Computed values

Q: What does r²SCAN give for Ga2Ge2O7 (P2/m)?
A: The magnetic moment per atom is 0.00 μB per atom.

Q: What does r2SCAN+rVV10 give for Sn3PbO8 (Immm)?
A: The magnetic moment per atom is 0.00 μB per atom.

Q: What does r2SCAN+U give for VAgTeO6 (Cc)?
A: The magnetic moment per atom is 0.00 μB per atom.

Q: What does GGA-PBEsol give for CoMg2B6 (Pmma)?
A: The magnetic moment per atom is 0.00 μB per atom.

Task: estimate the r2SCAN+rVV10 result for Sn11As4 (F-43m).
Answer: magnetic moment per atom 0.00 μB per atom

Q: What does r²SCAN give for Hg3MgAs16 (P2_1)?
A: The magnetic moment per atom is 0.00 μB per atom.

Task: estimate the HSE result for ZnCd2HgSb4 (I2_12_12_1).
Answer: magnetic moment per atom 0.00 μB per atom

Task: estimate the r²SCAN result for LuVSe2 (R-3m).
Answer: magnetic moment per atom 0.61 μB per atom

Task: estimate the r²SCAN result for AgHgZnInSeS3 (P1).
Answer: magnetic moment per atom 0.00 μB per atom

Task: estimate the r2SCAN+rVV10 result for LaOI (P4/nmm).
Answer: magnetic moment per atom 0.00 μB per atom

Q: What does r2SCAN+rVV10 give for NbInCl3 (R-3)?
A: The magnetic moment per atom is 0.00 μB per atom.

Task: estimate the r2SCANh result for CuKS2 (Cmcm).
Answer: magnetic moment per atom 0.00 μB per atom

Q: What does r²SCAN give for ScCuBaTe3 (Cmcm)?
A: The magnetic moment per atom is 0.00 μB per atom.

Task: estimate the HSE result for 2H-TaLiSe2.
Answer: magnetic moment per atom 0.00 μB per atom

Q: What does r²SCAN give for AlB2-type TaB2?
A: The magnetic moment per atom is 0.00 μB per atom.

Task: estimate the r²SCAN result for HfMg4N4 (I-4).
Answer: magnetic moment per atom 0.00 μB per atom

Task: estimate the r2SCAN+rVV10 result for MoTeSe (R3m).
Answer: magnetic moment per atom 0.00 μB per atom

Q: What does r2SCAN+rVV10 give for AlCdMgBiTe2 (P3m1)?
A: The magnetic moment per atom is 0.00 μB per atom.

Q: What does r²SCAN give for AlBiSe2 (R-3m)?
A: The magnetic moment per atom is 0.00 μB per atom.

Task: estimate the r²SCAN result for fluorite-type CoSi2 (Fm-3m).
Answer: magnetic moment per atom 0.00 μB per atom

Q: What does r²SCAN give for AlTiIr2 (I4/mmm)?
A: The magnetic moment per atom is 0.00 μB per atom.

Task: estimate the r²SCAN result for HfBaSe3 (P2_1/c).
Answer: magnetic moment per atom 0.00 μB per atom

Q: What does r²SCAN give for GeSe (R3m)?
A: The magnetic moment per atom is 0.00 μB per atom.

Q: What does r²SCAN give for Mn16Ge3SbTe8 (Cmmm)?
A: The magnetic moment per atom is 0.00 μB per atom.

Task: estimate the r²SCAN result for AlLiGe2Si5As2 (P3m1).
Answer: magnetic moment per atom 0.00 μB per atom

Q: What does r²SCAN give for Zr2NbB6 (P6/mmm)?
A: The magnetic moment per atom is 0.00 μB per atom.

Q: What does r2SCAN+U give for Ti2O3 (C2/c) (remark: the magnetic order is undecided)?
A: The magnetic moment per atom is 0.00 μB per atom.

Q: What does r²SCAN give for Sr3Cr2O5 (Immm)?
A: The magnetic moment per atom is 0.00 μB per atom.

Task: estimate the r2SCAN+rVV10 result for SnSc2SbTe2 (P-4m2).
Answer: magnetic moment per atom 0.00 μB per atom

Q: What does r²SCAN give for InZn3PTe3 (R3m)?
A: The magnetic moment per atom is 0.00 μB per atom.

Task: estimate the HSE result for WInCsO4Br2 (C2/m).
Answer: magnetic moment per atom 0.00 μB per atom

Task: estimate the r2SCAN+D4 result for BiAsO3 (Pnn2).
Answer: magnetic moment per atom 0.00 μB per atom